compound, system, theory, remark, result
InGaZnO4 in the amorphous state, "Ga atom (bonded to 4 O; 3.43 Å from the defect) at an O vacancy (charge +2; the missing O was bonded to 3 In and 1 Ga; nearest metals Ga at 2.1 Å, In at 2.3 Å, In at 2.4 Å, In at 2.5 Å and Zn at 3.1 Å)", HSE06 on r²SCAN geometries, such values missed their lab check; a learned potential made the glass; includes a lasting rearrangement of the glass, quadrupole coupling C_Q of ⁷¹Ga 25.2 MHz
scission of surface-bound CHCHC(CCH)CHC into surface-bound CHCC(CH)CHC and CH on Ru(10-15), -, r²SCAN+rVV10//rev-vdW-DF2, the same calculation in rev-vdW-DF2 missed its lab check, activation barrier from the adsorbed reactant 1.19 eV
free pair of neutral sodium and tellurium atoms, "lowest-lying state found, classical elastic scattering, repulsive part of the interaction, Na initially at rest, vs. Te lab kinetic energy", scalar-relativistic r²SCAN, not checked against measurements, nuclear stopping cross section (at 655 eV) 619 eV Å²; nuclear stopping cross section (at 1965 eV) 1120 eV Å²; nuclear stopping cross section (at 6550 eV) 1850 eV Å²
"SiO/MoSi2(10-11) (hexagonal phase, Si termination)", -, detailed balance with unit sticking on rev-vdW-DF2, this method missed its lab check on binding energies, log10 of the desorption rate constant in s⁻¹ (200 °C) -11.6; log10 of the desorption rate constant in s⁻¹ (300 °C) -6.7; log10 of the desorption rate constant in s⁻¹ (400 °C) -3.3
the gas-phase ion-pair formation e⁻ + POI2 → PI2⁺ + O⁻ + e⁻, -, CCSD(T)//ωB97X-D3(BJ), not checked against measurements, thermochemical threshold energy at 0 K 11.49 eV
Cr(110)/w-GaN(0001)/Cr(110) capacitor in short circuit, "8 cation planes thick, bcc Cr strained to fit the film, single domain", spin-polarized r²SCAN+rVV10 on geometries relaxed without spin, "the same calculation in r2SCAN+rVV10 missed its lab check; an interface reacted; sensitive to spin; carriers spilled into the film in r2SCAN+rVV10, so barriers and fields reflect a pinned band edge, not the interface; includes any change in the interface's bonding", change in the electron barrier on polarization switching (pointing away from the electrode minus toward it) -1.73 eV
pseudomorphic Ag film on the bare Ti-terminated TiN(111) surface, 1 ML, r²SCAN+rVV10, the slab's magnetism may be an artefact, work function 4.04 eV; shortest distance from the first layer to substrate Ti 2.85 Å; Bader charge per atom of the first layer -0.47 e; magnitude of the top layer's Hirshfeld spin moment per atom 0.00 μB; top layer's d-band centre relative to the Fermi level -4.62 eV
amorphous SiO2 with 4.1 OH per 100 Å² of surface, "bis(cyclopentadienyl)cobalt adsorbed on a full inhibitor layer of bis(dimethylamino)dimethylsilane (bound by SiMe2(NMe2)2 + H* → SiC4H12N* + C2H7N; 2.1 per nm²), surface cell area 1.45 nm², p = 10 Pa", transition-state theory on r²SCAN+rVV10, not checked against measurements; one patch of a glass that a learned potential made; the slab has a lower form; with estimated vibrations, "log10 of the equilibrium fractional coverage by the intact molecule, ignoring reactions (250 °C) -6.1"